1. hexagonal BN, starting from the P63/mmc structure: GW (G0W0@PBEsol) calculated E_g 5.11 eV; vs expt.: band gap = 6.1 eV (h-BN)